First-principles data

Calculations on a substitutional Cu atom (Cu(Si)) in elemental silicon-I (charge 0, spin 1/2, about Cs symmetry, nucleus: Cu with 4 Si at 2.28 to 2.37 Å, part of the defect, 2.37 Å from the atom with the most spin) with HSE (remark: not checked against measurements; not the lowest state that a search found; not HSE06's ground state; may be spin-contaminated; sensitive to the k-mesh; rough, as it's sensitive to the k-mesh) yield a quadrupole coupling eQVzz/h of ⁶³Cu of 45.3 MHz and a field-gradient asymmetry η of 0.44. Calculations on the reaction O-H* + SiH(NMe2)3 → O-Si(NMe2)3* + H2 (SiH(NMe2)3 = tris(dimethylamino)silane) on SiOCH model surface of methylated a-SiO2 (2.8 Si-CH3/nm², 1.4 OH/nm²) (simulation cell cross-section 1.45 nm²) with r2SCAN+rVV10 (remark: not checked against measurements; one patch of a glass that a learned potential made; the slab may have a lower form) yield a reaction energy (from the separated reactants to the adsorbed products) of -1.84 eV, a reaction energy (from the separated reactants to the separated products) of -1.75 eV and a desorption energy of the gaseous product of 0.09 eV. With HISS, we obtain for S substituting for O (S(O)) in monoclinic zirconium(IV) oxide (space group P21/c, No. 14) (on O bonded to 3 Zr at 2.09 Å on average, magnetization 0 μB per cell at charge +6 and 1 μB per cell at charge +5, not the lowest-energy form at charge +5) (remark: it has rearranged away from the named sites; one charge is never the lowest (negative U); an unsure charge correction; the host also self-traps holes; such values missed their lab check) a vertical emission energy if radiative (hole capture at charge +5) of 3.66 eV and a vertical photoionization energy (hole release from charge +6) of 5.59 eV. Calculations on In_Sn in free-standing monolayer SnO with HSE (remark: such values missed their lab check) yield a transition level above valence band (+1/0) of 0.77 eV, a transition level below conduction band (+1/0) of 3.22 eV, a transition level relative to the vacuum level (+1/0) of -5.33 eV, a transition level above valence band (0/-1) of 1.82 eV, a transition level below conduction band (0/-1) of 2.18 eV and a transition level relative to the vacuum level (0/-1) of -4.28 eV. Calculations on an In atom (bonded to 6 O at 2.11 to 2.29 Å) in amorphous In-Zn oxide (In:Zn = 5:1) (defect-free, quenched sample 2) with r2SCAN with semicore states (remark: such values missed their lab check, which had only other elements; a learned potential made the glass) yield a quadrupole coupling C_Q of ¹¹⁵In of -143 MHz. Calculations on an O atom (neighbours In at 2.11 Å (which has 5 O), In at 2.12 Å (5 O), In at 2.13 Å (5 O); 2.81 Å from the defect) at an O vacancy (charge 0; the missing O was bonded to 1 In, 1 Ga and 1 Zn; nearest metals Ga at 1.7 Å, Zn at 1.8 Å, In at 2.4 Å, Zn at 3.2 Å and In at 3.4 Å) in amorphous InGaZnO4 with r²SCAN (remark: such values missed their lab check; a learned potential made the glass) yield a quadrupole coupling C_Q of ¹⁷O of 5.96 MHz and a field-gradient asymmetry η of 0.46. Calculations on ZrO2:Si in the polar orthorhombic phase at 12.5% cation substitution, the dopants filling adjacent (100) cation planes in turn (supercell of Zr28Si4O64, σij = 0 for all components) with GGA-PBEsol yield a mean static permittivity (at fixed strain) of 28.5, a static permittivity along the long axis a (at fixed strain) of 21.4, a static permittivity along b (at fixed strain) of 29.3 and a static permittivity along the polar axis c (at fixed strain) of 35.0. Calculations on aqueous [Zr(HPO4)(H2PO4)(OH)(H2O)4] (pentagonal bipyramidal, singlet, ligand bound by 2 phosphoryl O, protonated at phosphoryl O ×3; ligand, in any protonation state: phosphate) with ωB97M-V/SMD//B3LYP-D4 with no outer waters yield a lowest Wiberg bond order from Zr to the ligand's phosphoryl O of 0.57, a highest Wiberg bond order from Zr to the ligand's phosphoryl O of 0.60, a Wiberg bond order from Zr to hydroxide of 1.00, a lowest Wiberg bond order from Zr to water of 0.31 and a highest Wiberg bond order from Zr to water of 0.37. Calculations on the CF3CHO adsorbate on Ir(111) with r2SCAN+rVV10//rev-vdW-DF2 (remark: the same calculation in rev-vdW-DF2 missed its lab check) yield an adsorption energy (negative if bound) of -1.50 eV and a formation energy (against H2O(g), CH4(g), HF(g) and H2(g)) of 3.67 eV. With r2SCAN+rVV10, we obtain for a surface Cu atom (bonded to H and 9 Cu; level with the adsorbate-free surface's top heavy atom; one of 3 alike) beside the adsorbed product of the step EtSH → SEt* + H* (EtSH dissociates at a bond to H) on clean Cu(111) surface (adsorbed at an areal density of 1.14/nm²) (remark: the product may have lower forms) a bond length Cu-H of 1.73 Å, a shortest bond length Cu-Cu of 2.47 Å and a longest bond length Cu-Cu of 2.57 Å. With scalar-relativistic LDA, we obtain for the isolated neutral Ru–Au diatomic system (lowest state found, head-on (180° c.m. scattering), c.m. energies) (remark: not checked against measurements) a distance of closest approach (at 1 eV) of 1.882 Å, a distance of closest approach (at 3 eV) of 1.808 Å, a distance of closest approach (at 10 eV) of 1.653 Å, a distance of closest approach (at 30 eV) of 1.453 Å, a distance of closest approach (at 100 eV) of 1.200 Å and a distance of closest approach (at 300 eV) of 0.969 Å. Calculations on the gas-phase reaction CH3CH(CH3)CH3 → CH3C(CH3)CH3 + H with a collision-limit estimate on r2SCAN-D4//PBE0-D3(BJ) with Lindemann falloff (remark: not checked against measurements) yield a log10 of an upper bound on the rate constant in s⁻¹ (300 °C, in 100 Pa of N2) of -16.5. With rev-vdW-DF2, we obtain for the band of the bend of CH bonded to two C and Hf (mixed with the C-C stretch of CH bonded to two C and Hf; the 2nd highest in wavenumber of 5 such; 2 modes per cell) at the reacting site after the step N-H* + HfCp(NMe2)3 → N-Hf(C5H5)(NMe2)2* + HNMe2 on (0001)-oriented β-Si3N4 with 6.0 NH2 and 6.0 NH surface species per nm² (supercell cross-section 1.5 nm²) (remark: such values missed their lab check in r2SCAN+rVV10; the product may have lower forms) a harmonic wavenumber (intensity-weighted mean) of 1049 cm-1. With HSE06 on r2SCAN geometries, we obtain for a Zn atom (bonded to 4 O at 1.93 to 2.01 Å) in amorphous Ga-Zn oxide (Ga:Zn = 1:2) (defect-free, quenched sample 2) (remark: such values missed their lab check; a learned potential made the glass) a quadrupole coupling C_Q of ⁶⁷Zn of 26.7 MHz. Calculations on the band of the O-H stretch of OH bonded to two Al (one mode per cell) at the reacting site after the step O-H* + O-MoF5* → (O)2MoF4* + HF (earlier: MoF6 binds at O-H and loses F as HF) on hydroxylated α-Al2O3(0001), with 15.3 bridging OH per nm² (1.4 nm² cell) with r2SCAN+rVV10 (remark: the product may have lower forms) yield a mean length of the stretching bonds of 0.960 Å and a Cartesian force constant between the bond's two atoms (along the bond) of 49.9 eV/Å². Calculations on O interstitial migration in zinc blende gallium monoarsenide (space group F-43m, No. 216) (path: the lowest for long-range travel, charge 0) with HSE (remark: the same calculation in r2SCAN missed its lab check) yield a migration volume (positive if pressure raises the barrier) of -0.1 Å³, a slope of the migration barrier with tensile biaxial strain in the (001) plane (minimum over orientations) of -18 meV/%, a slope of the migration barrier with tensile biaxial strain in the (001) plane (maximum over orientations) of 37 meV/%, a slope of the migration barrier with tensile strain under uniaxial stress along [110] (minimum over orientations) of -9 meV/% and a slope of the migration barrier with tensile strain under uniaxial stress along [110] (maximum over orientations) of 38 meV/%. Calculations on the elementary step Ti(NH3)I3* → TiI3* + NH3* on TiN(100) with mixed N/Ti termination with r2SCAN+rVV10//rev-vdW-DF2 (remark: this method puts whole depositions too far uphill) yield a reaction energy (each species adsorbed separately) of 0.30 eV. With transition-state theory on optB88-vdW//r2SCAN+rVV10, we obtain for the reaction Ta(NtBu)(NMe2)3 → C10H26N4Ta* + H* (by C-H scission; Ta(NtBu)(NMe2)3 = (tert-butylimido)tris(dimethylamido)tantalum) at a full inhibitor layer of butanethiol (bound by BuSH → C4H9* + S* + ½ H2; 2.7 per nm²) on clean W(110) surface (at a gas pressure of 10 Pa, in a 1.48 nm² simulation cell) (remark: not checked against measurements; assumes that the H is carried off; with estimated vibrations) a log10 of the net rate per site in s⁻¹, ignoring competing reactions (150 °C) of -4.4, a log10 of the net rate per site in s⁻¹, ignoring competing reactions (250 °C) of -4.9 and a log10 of the net rate per site in s⁻¹, ignoring competing reactions (350 °C) of -5.2. With r2SCAN-D4//ωB97X-D3(BJ), we obtain for the gas-phase dissociative electron attachment e⁻ + TiCl3(NHMe) → TiCl3 + NHMe⁻ (remark: not checked against measurements) a thermochemical threshold energy at 0 K of 3.09 eV. With ωB97X-D3(BJ), we obtain for gaseous Zn(SiMe3)2 (name: bis(trimethylsilyl)zinc) a Zn-Si distance (center to ligand) of 2.396 Å and a Si-Zn-Si angle of 180 degrees. Calculations on P in an interstitial position (P(i)) in tetragonal barium metatitanate (space group P4mm, No. 99) with HSE (remark: the perfect host is probably unstable at 0 K; a lower state may be missing; a further charge may be stable; this method missed its lab check) yield a highest stable charge of 5 e. Calculations on CH3CCH2* decomposition to CH2CCH2* + H* over Mo/N-terminated β-Mo2N(001) with optB88-vdW//rev-vdW-DF2 (remark: the same calculation in rev-vdW-DF2 missed its lab check) yield an activation barrier from the adsorbed reactant of 0.26 eV. Calculations on an O atom (bonded to 1 H at 0.97 Å and 2 Al at 1.83 to 1.91 Å; bonded to the added H; 2.6 Å into the amorphous Al2O3 from the interface) at an O vacancy with added 2 H (charge +2; 1.2 Å into the amorphous Al2O3 from the interface) in a stack of a-Al2O3/a-InGaZn4O7 stack with PBEsol ΔSCF on HSE06 geometries (remark: atoms' shifts narrowly missed their lab check; one small model of the interface; includes a wider rearrangement of the stack) yield a core-level O 1s binding-energy shift (relative to the same atom without the defect) of 2.22 eV, an initial-state part of the O 1s shift (relative to the same atom without the defect) of 1.67 eV and a final-state (screening) part of the O 1s shift (relative to the same atom without the defect) of 0.55 eV. Calculations on W-site Pd in free-standing 2H-WS2 single layer with HSE yield a most stable charge with Fermi level in mid gap of 0.00 e, a highest stable charge of 1 e and a lowest stable charge of -1 e. Calculations on the gas-phase reaction Te(NEtMe)2 + NH3 → Te(NH2)(NEtMe) + HNEtMe with r2SCAN-D4//PBE0-D3(BJ) (remark: not checked against measurements; the barrier from the reactants' complex may be much higher) yield an activation enthalpy at 298 K (one step, from separated reactants) of 54.3 kJ/mol. With r²SCAN, we obtain for a Ga atom (neighbours O at 1.81, 1.88 and 1.89 Å; nearest metal Ga at 3.29 Å; 1.84 Å from the defect) with the most spin in its sphere at an O vacancy (charge +1; the missing O was bonded to 2 In and 2 Ga; nearest metals Ga at 1.8 Å, Ga at 2.2 Å, In at 2.5 Å, In at 2.6 Å and In at 3.6 Å) in amorphous indium-gallium oxide (3:1 In:Ga) (remark: not checked against measurements; a learned potential made the glass; it may ionize in a larger cell; this method's Ga and In couplings were 30 to 70% too small in two measured radicals; the isotropic part lacks core polarization; this form is never the stable one in HSE06) an isotropic ⁶⁹Ga hyperfine coupling of 2249 MHz, a principal ⁶⁹Ga hyperfine value (smallest in size) of 2180 MHz, a principal ⁶⁹Ga hyperfine value (middle in size) of 2182 MHz and a principal ⁶⁹Ga hyperfine value (largest in size) of 2383 MHz. With DD-r2SCAN, we obtain for a substitutional Hg atom (Hg(C)) in diamond (carbon) (overall spin moment 2 μB when the defect charge is 0, 1 μB when it is -1) (remark: the spin is unsure) a transition level above valence band (0/-1) of 2.93 eV and a transition level below conduction band (0/-1) of 2.66 eV. With HSE, we obtain for As substituting for O (As(O)) in monoclinic hafnium(IV) oxide (O site in a shell of 3 Hf, mean radius 2.08 Å, charge states 0 and -1 with net moments of 1 μB and 0 μB respectively) (remark: one charge is never the lowest (negative U)) a transition level above valence band (0/-1) of 3.47 eV and a transition level below conduction band (0/-1) of 2.25 eV. With harmonic transition-state theory on r2SCAN+rVV10//rev-vdW-DF2, we obtain for the reaction H2* → 2 H* on Al-terminated θ-CuAl2(001) precovered with 15.7 Al per nm² (1.46 nm² cell) (remark: the same calculation in rev-vdW-DF2 missed its lab check on clean surfaces' barriers; the surface itself rearranges) a log10 of the backward rate constant in s⁻¹ (300 °C, per site at unit coverages) of 6.0 and a log10 of the reaction probability per collision from the gas (300 °C) of -6.2. With r²SCAN, we obtain for Ca-doped wurtzite ZnO with Ca on 25% of cation sites ((0001)-oriented film at +1% biaxial strain, single Zn36Ca12O48 special quasirandom structure) (remark: not checked against measurements) a lattice constant a of 3.412 Å and a lattice constant c of 5.154 Å. Calculations on an O atom (neighbours In at 2.09 Å (which has 5 O), In at 2.10 Å (6 O), In at 2.10 Å (3 O); 3.03 Å from the defect) at interstitial H (charge -1; as H on metal; nearest metals In at 1.7 Å, In at 3.1 Å, In at 3.2 Å, Ga at 3.4 Å and Ga at 3.5 Å) in amorphous In-Ga-Zn-O (In:Ga:Zn = 2:2:1) with r²SCAN (remark: not checked against measurements; a learned potential made the glass; usually not the lowest form at this charge; includes a lasting rearrangement of the glass; without the cell's charged background, about 0.2 eV higher per unit of positive charge; with the core hole its sign may differ) yield an initial-state O 1s binding-energy shift (relative to its element's mean in the defect-free film) of -0.82 eV and an initial-state O 1s binding-energy shift (relative to the same atom without the defect) of -0.29 eV. With scalar-relativistic Hartree-Fock, we obtain for an isolated pair of neutral Na and Cs atoms (lowest electronic state found, relative to the separate atoms) (remark: not checked against measurements) an interaction energy (1.2 Å apart) of 55.18 eV, an interaction energy (1.3 Å apart) of 40.44 eV, an interaction energy (1.4 Å apart) of 30.01 eV, an interaction energy (1.5 Å apart) of 22.35 eV, an interaction energy (1.6 Å apart) of 16.65 eV and an interaction energy (1.8 Å apart) of 9.308 eV.